First-principles data

monoclinic HfO2 in P2_1/c, Nb_Hf-Sn_Hf pair, charge 0, spin 1/2, about C1 symmetry, nucleus: Sn with 7 O at 2.03 to 2.36 Å, part of the defect, 3.4 Å from the atom with the most spin; HSE06 hybrid DFT; net spin on the atom (in its Voronoi cell): 0.019 electrons; net s spin on the atom (in its PAW sphere): 0.025 electrons; net p spin on the atom (in its PAW sphere): 0.006 electrons; net d spin on the atom (in its PAW sphere): 0.001 electrons
4H-SiC in P6_3mc, O_C-Si_C pair, 4H polytype, charge +1, spin 1/2, on the hexagonal site of C and the quasi-cubic site of C, about Cs symmetry, nucleus: Si with 3 C at 1.87 Å, with the most spin; DD-PBE0 on HSE06 geometries (remark: this charge is never the stable one); net spin on the atom (in its Voronoi cell): 0.459 electrons